DFT results

When Ba2LaAg3O6 (P4/mmm) is calculated with PW91 (remark: doubtful), the near-Fermi-level density of states (DOS, window half-width ≈ 0.4 eV) is 0.144 states/eV per atom. When TaNbAl10 (P312) (+1.5% biaxial strain in the (0001) plane) is calculated with DFT-r2SCAN (remark: doubtful), the near-Fermi-level density of states (DOS, window half-width ≈ 0.4 eV) is 0.436 states/eV per atom.